At the r2SCAN level, diffusion of the pair of substitutional Ru and a vacancy on Cu sites along the (211) twin boundary in θ-CuAl2 (remark: not checked against measurements) shows an energy change on moving the defect from bulk CuAl2 to the boundary (negative if energetically favourable) of -0.73 eV.